DFT results

crystal & symmetry & case & theory & result & observed \\
\hline
La2HgO2Te2 (104) surface & P42/nmc & - & r²SCAN & surface energy γ 0.50 J/m² & - \\
Co3RuPd2 & R3m & - & r²SCAN & K_0 209 GPa & - \\
IrPt & Pmmn & - & revTPSS & E_f 0.03 eV per atom & - \\
Ti9Sn4C6 & P-3m1 & - & r²SCAN & volume 13.9 Å3/atom & - \\
MgNiO3 & R-3 & - & HSE & theoretical band gap E_g 3.12 eV & - \\
BiAsTe3 & P21/m & - & r2SCAN+rVV10 & volume 32.8 Å3/atom & - \\
ZnMo2O4 & C2/c & - & r²SCAN & shear modulus of elasticity 77 GPa; Young's modulus (Y) 203 GPa & - \\
Mo2N & I41/amd & (101) surface & r²SCAN & surface energy γ 2.31 J/m² & - \\
ZnBeO2 (130) surface & Pmc21 & - & r²SCAN & surface energy γ 1.23 J/m² & - \\
Mn2FeRh4Sb & I41/amd & - & r²SCAN & shear modulus of elasticity 86 GPa; Young's modulus (Y) 223 GPa & - \\
SrCdGe & Pnma & - & r2SCAN+rVV10 & shear modulus of elasticity 32 GPa; Young's modulus (Y) 80 GPa & - \\
NbWB (131) surface & Cmcm & - & r²SCAN & surface energy γ 3.51 J/m² & - \\
V17S32 & C2/m & - & r²SCAN & site magnetic moment (max.) 1.73 μB; μ_0M_s 0.28 T; magnetic energy difference ΔE = E_other − E_FM (lowest-energy other order) 4 meV per magnetic atom & - \\
Li3SrAlO4 & P-1 & - & an estimate of Ce³⁺'s light (r2SCAN+U ΔSCF and a learned potential's force constants) & Ce(III) luminescence Stokes shift (est.) 0.23 eV; est. emission FWHM per band (Ce³⁺ doublet, 300 K) 191 meV & - \\
Au4Si5O12 & I-4 & - & HSE & E_f -1.99 eV per atom & - \\
Zr2NiRuSi2 & Pmc21 & - & r²SCAN & theoretical band gap E_g 0.00 eV & - \\
SrAl2Te2SeS & R3m & - & r²SCAN & volume 31.4 Å3/atom & - \\
K2TiCl4 & C2/c & - & r2SCAN+U & K_0 16 GPa & - \\
Ti2CBi & P63/mmc & - & r2SCAN+rVV10 & volume 15.8 Å3/atom & - \\
AuZn16Ge8Si8As31 & P1 & - & HSE & theoretical electronic band gap E_g with SOC included 0.93 eV; ρ_calc 5.09 g/cm^3; energy above the convex hull of competing phases 20 meV atom⁻¹ & - \\
Ta3Au2N2 & P63/mmc & - & r²SCAN & ρ_calc 16.64 g/cm^3; energy above the convex hull of competing phases 159 meV atom⁻¹; energy of cohesion 6.43 eV per atom; electronic density of states at the Fermi level N(E_F) 0.48 per eV per atom & - \\
Zn4Se3Cl2 (001) surface & P21 & - & r2SCAN+rVV10 & ionization energy (IE) calculated with a semilocal XC functional 6.55 eV; electron affinity χ from a semilocal functional 4.55 eV & - \\
PbS & C2/m & - & r2SCAN+rVV10 & E_f -0.60 eV per atom & PbS (Fm-3m): formation enthalpy -100 kJ/mol (298 K) \\
Ca3MgSnTe5 & P3m1 & - & r2SCAN+rVV10 & ρ_calc 4.85 g/cm^3; energy above the convex hull of competing phases 30 meV atom⁻¹; energy of cohesion 3.83 eV per atom & - \\